First-principles data

N12 gives the (100) facet of Cu2GeS3 [#44] (3.7 Å thick film) an E_vac − E_VBM of 4.88 eV.
DFT-LDA gives the (001) surface of SnGeO4 [C2/m] (22.3 Å film) an E_vac − E_VBM of 8.37 eV.